First-principles data

r²SCAN gives MnFe3Co2Pd4 (Pmm2) a density of states within about 0.2 eV of the Fermi level of 0.697 states/eV per atom, a spin polarisation near the Fermi level of -62.28 % and a largest spin moment on one atom of 3.683 μB.
HSE06 predicts that InY4S3 (I4/mmm) has a density of states within about 0.2 eV of the Fermi level of 0.227 states/eV per atom, a shear modulus (Hill average) of 49.17 GPa, a Young's modulus (Hill average) of 122.1 GPa, an elastic constant C11 of 186.9 GPa, an elastic constant C12 of 24.22 GPa and an elastic constant C13 of 22.72 GPa.
HSE06 predicts that ZrSrSb (I4/mmm) (+3.6% biaxial strain in the (001) plane) has a theoretical band gap of 0.00 eV.
r²SCAN+rVV10 gives iron distannide (Fddd) (remark: doubtful: the average over energy may be far from the value at the Fermi level itself, and can even change the other way) a density of states within about 0.4 eV of the Fermi level of 0.472 states/eV per atom.
PBEsol gives CsUZrTe5 (Pmma) (+0.75% shear strain between [001] and [010]) (remark: doubtful) a net moment of 0.21 μB/atom.
SCAN predicts that silver tantalate (C2/m) has a theoretical smallest direct gap of 2.308 eV.
MS-PBEl gives Al3Rh3PtCo (P4mm) an energy of formation of -0.71 eV/atom.
r²SCAN gives B27 iron monoboride (remark: doubtful) an energy of formation of -0.24 eV/atom. In experiments on it, the formation enthalpy is -71.2 kJ/mol, or -0.369 eV/atom (orthorhombic).